{"compound": "Si(001)-(2×1) surface terminated with hydrogen except at the reaction site", "system": "band of the rock of SiH2 bonded to Cl and Si (mixed with the motion of the slab's own bonds; one mode per cell) at the reacting site after the step SiH2Cl2(g) → SiH2Cl* + Cl* (at the two atoms of one dimer (bare Si and bare Si)), in-plane cell area of 2.4 nm²", "method": "r2SCAN+rVV10", "remark": "not checked against measurements; this method's intensities are noisy on Si and Ge, and weak ones by twofold or more; the product may have lower forms", "infrared intensity (per cell, field normal to the surface) [km/mol]": 0.9}
{"compound": "amorphous In-Ga-Zn oxide (In:Ga:Zn = 5:1:3)", "system": "Zn atom (bonded to 4 O; 3.36 Å from the defect) at interstitial H (charge -1; as H on metal; nearest metals In at 1.8 Å, Zn at 1.9 Å, In at 2.3 Å, Ga at 2.5 Å and Zn at 3.4 Å)", "method": "HSE06 on r2SCAN geometries", "remark": "such values missed their lab check; a learned potential made the glass; usually not the lowest form at this charge", "quadrupole coupling C_Q of ⁶⁷Zn [MHz]": 14.9}
{"compound": "thermal ALD of Ru on Ru(0001) from Ru(Me-amd)2(CO)2, then CH3CH2I, then H2", "system": "doses: 10 Pa for 2 s then 100 Pa for 10 s then 100 Pa for 10 s, with 5 s purges, Me-amd: N,N'-dimethylacetamidinate", "method": "a mean-field microkinetic model on optB88-vdW//rev-vdW-DF2 (worse than guessing on published processes)", "remark": "this model missed its lab check; the model has no sink for the precursor's carbon, so any that stays limits growth; no growth of Ru, with solid C favoured; that may be false, as this functional puts deposition too far uphill", "net Ru growth per cycle (100 °C) [atoms/nm²]": 0.00}
{"compound": "isolated ZnO(11-20) slab of 10 cation planes built from the P6_3mc wurtzite phase", "system": "after adsorption of 1 H2O per 29 Å² on each of the two surfaces", "method": "r2SCAN+rVV10", "remark": "not checked against measurements", "mean bond length in cation layer 1 (counted from the surface, mean of both faces) [Å]": 1.944, "mean bond length in cation layer 2 (counted from the surface, mean of both faces) [Å]": 1.974, "mean bond length in cation layer 3 (counted from the surface, mean of both faces) [Å]": 1.970, "mean bond length in cation layer 4 (counted from the surface, mean of both faces) [Å]": 1.969, "mean bond length in cation layer 5 (counted from the surface, mean of both faces) [Å]": 1.969}
{"compound": "amorphous SiO2 with 4.1 OH per nm²", "system": "reaction O-H* + Ru(tmm)(CO)3 → O-Ru(CO)3(tmm·H)* (Ru(tmm)(CO)3 = tricarbonyl(trimethylenemethane)ruthenium) at a full inhibitor layer of (3-aminopropyl)triethoxysilane (bound by APTES + H* → SiC7H18NO2* + C2H6O; 1.4 per nm²), less one molecule per cell,, 1.45 nm² cell", "method": "r2SCAN+rVV10", "remark": "not checked against measurements; from a constrained structure, not a true saddle; one patch of a glass that a learned potential made; the slab has a lower form", "transition-state energy (relative to the separated reactants) [eV]": 0.61, "activation barrier (from the adsorbed state) [eV]": 1.39, "shift of the transition-state energy by the inhibitor (inhibited less uninhibited surface, each at its best site) [eV]": 0.44}
{"compound": "amorphous Ta2O5 with 4.7 OH/nm²", "system": "tetrakis(ethylmethylamido)hafnium adsorbed, A = 1.27 nm² per cell", "method": "r2SCAN+rVV10", "remark": "not checked against measurements; crowded by its periodic images; one patch of a glass that a learned potential made; the slab has a lower form", "molecular adsorption energy (negative if bound) [eV]": -2.12}
{"compound": "free pair of neutral rubidium and tellurium atoms", "system": "lowest state found, head-on (180° c.m. scattering), c.m. energies", "method": "scalar-relativistic LDA", "remark": "not checked against measurements", "distance of closest approach (at 1000 eV) [Å]": 0.693, "distance of closest approach (at 3000 eV) [Å]": 0.4866}
{"compound": "InGaZnO4 (amorphous, quench rate = 270 K/ps)", "system": "Ga atom (bonded to 4 O; 3.97 Å from the defect) (the lower in coupling of 2 such) at interstitial H (charge -1; as H on metal; nearest metals Zn at 1.6 Å, In at 1.8 Å, Ga at 2.5 Å, Zn at 3.0 Å and In at 3.2 Å)", "method": "LAK on r2SCAN geometries", "remark": "such values missed their lab check; a learned potential made the glass; usually not the lowest form at this charge", "quadrupole coupling C_Q of ⁷¹Ga [MHz]": -16.9}
{"compound": "gaseous InOBr", "system": "name: bromooxoindium", "method": "PBE0-D3(BJ)//ωB97X-D3(BJ)", "remark": "not checked against measurements", "vertical ionization energy [eV]": 9.33, "adiabatic ionization energy (the cation is rearranged) [eV]": 8.56, "vertical electron affinity [eV]": 1.10, "adiabatic electron affinity [eV]": 2.15, "anion vertical detachment energy [eV]": 3.10}
{"compound": "wurtzite aluminum nitride", "space_group": "P63mc, #186", "system": "substitutional potassium on the aluminum site", "method": "DFT-HSE06", "remark": "the host's gap may be too narrow", "transition level above valence band (-1/-2) [eV]": 2.11, "transition level below conduction band (-1/-2) [eV]": 3.49}
{"compound": "gas-phase dissociative electron attachment e⁻ + CuCp(NMe3) → CuCp⁻ + NMe3", "method": "ωB97M-V//ωB97X-D3(BJ)", "remark": "not checked against measurements; a structure keeps a stray imaginary mode", "thermochemical threshold energy at 0 K [eV]": 0.79}
{"compound": "free pair of neutral carbon and magnesium atoms", "system": "lowest electronic state found, unrestricted calculation", "method": "scalar-relativistic r2SCAN", "net number of unpaired spins (0.7 Å apart)": 2, "net number of unpaired spins (0.8 Å apart)": 0.00, "net number of unpaired spins (0.9 Å apart)": 0.00, "net number of unpaired spins (1 Å apart)": 0.00, "net number of unpaired spins (1.1 Å apart)": 2, "net number of unpaired spins (1.2 Å apart)": 2}
{"compound": "gas-phase reaction S(NEt2)2 → SH(NEt2) + EtN=CHMe", "method": "CCSD(T)//PBE0-D3(BJ)", "remark": "not checked against measurements", "reaction enthalpy at 298 K [kJ/mol]": 31.5}
{"compound": "β-silicon nitride", "space_group": "P63/m, #176", "system": "carbon–vacancy complex (C(Si)–V(N)), charge +1, Cs symmetry, local vibrational mode: the highest of 2, mainly a stretch of N-C", "method": "DFT-r2SCAN", "share of the mode's kinetic energy (on the defect's C)": 0.63, "share of the mode's kinetic energy (on an N 1.38 Å from the defect's C)": 0.24, "share of the mode's kinetic energy (on an N 1.40 Å from the defect's C, the higher in share of 2 such)": 0.03, "share of the mode's kinetic energy (on an N 1.40 Å from the defect's C, the lower in share of 2 such)": 0.03, "angle of the motion from the c axis (for the defect's C) [degrees]": 89}
{"compound": "bare TiN(100) versus amorphous Si3N4 with 4.3 NH2 and 4.3 NH per nm²", "system": "initial uptake of RuO4 after the inhibitor CF3COOH (100 Pa; a full layer wherever it stays), precursor at 10 Pa", "method": "transition-state theory on optB88-vdW//r2SCAN+rVV10 (no better than guessing on published processes)", "remark": "r2SCAN+rVV10 missed its lab check on sticking probabilities; first steps on ideal surfaces, not a film's selectivity; one patch of a glass that a learned potential made; the limits are for a further step that takes 1 s or no time; the slab has a lower form; this approach missed its lab check on selectivity; uptake on Si3N4 is rough; uptake on TiN(100) is rough", "lower limit of log10 of the uptake rate on TiN(100) over that on Si3N4 (350 °C)": 7.9, "upper limit of log10 of the uptake rate on TiN(100) over that on Si3N4 (350 °C)": 9.3}
{"compound": "reaction H2O + SiH(OH)(SiH3)(SnH3) → Si(OH)2(SiH3)(SnH3) + H2 in aqueous solution", "system": "undissociated solutes at 1 mol L⁻¹ in pure water, no explicit solvent molecules", "method": "PBE0-D3(BJ)/SMD//B3LYP-D4", "remark": "checked against only a few measurements", "Gibbs energy of reaction at 25 °C [kJ/mol]": -65.3}